{"compound": "WC-type ruthenium monoboride", "system": "vanadium incorporated on the ruthenium sublattice, substituted fraction x = 1/18", "method": "r2SCAN+SOC", "remark": "doubtful: it includes the strain energy of another functional's geometry", "substitutional energy [eV]": 0.76}
{"compound": "rhombohedral molybdenum disulfide", "system": "antimony incorporated on the sulfur sublattice (site 2 of 2), substituted fraction x = 1/32", "method": "GAM", "remark": "doubtful: it includes the strain energy of another functional's geometry", "substitutional energy [eV]": 2.06}